Calculated properties

With r²SCAN, we obtain for ordoñezite (zinc antimonate) a G of 96 GPa and an E-modulus of 248 GPa. Calculations on Ba2CeS4(111) in Pbam, no. 55 with r2SCAN+rVV10 yield an ionisation energy of 4.88 eV. Calculations on AuCuDy2Se3Sr2Te3 in P2_1/m, no. 11 (temperature: 300) with r2SCAN+rVV10 yield a lattice contribution to the c-axis thermal conductivity at 300 K from Boltzmann transport theory at the r2SCAN level of 0.39 W m⁻¹ K⁻¹. With r²SCAN, we obtain for BeSi2B2 in I-42d a net spin moment of 0.00 Bohr magnetons per atom. Calculations on As2CdMgZn in P3m1, no. 156 with r2SCAN+rVV10 yield a G of 24 GPa and an E-modulus of 63 GPa. Calculations on Ag2Cd2Hg in I4/mmm, no. 139 with r2SCAN+rVV10 yield a crystallographic density Dx of 11.16 g cm⁻³, a decomposition energy (negative if stable) of 56 meV per atom, an energy of cohesion of 1.95 eV/atom and an electronic DOS g(EF) of 0.23 per eV per atom. With r2SCAN+rVV10, we obtain for GaH2Y(130) in Cmcm, no. 63 a surface energy of 0.95 J/m². With r2SCAN+U, we obtain for O5TiW in P2_1/c, no. 14 a G of 76 GPa and an E-modulus of 190 GPa.